Calculated properties

Within r2SCAN ΔSCF, an In atom (neighbours O at 2.10, 2.12, 2.15, 2.16, 2.23 and 2.56 Å; nearest metal Ga at 3.09 Å; 2.56 Å from the defect) at interstitial H (charge +1; as a hydroxyl; nearest metals Zn at 2.5 Å, In at 2.6 Å, Zn at 2.6 Å, In at 2.8 Å and In at 3.0 Å) in underdense amorphous InGaZnO4 of density 4.75 g/cm³ (remark: not checked against measurements; a learned potential made the glass; without the cell's charged background, about 0.2 eV higher per unit of positive charge) is found to have an indium 3d core-level binding energy minus its mean value in the film without defects of 0.26 eV.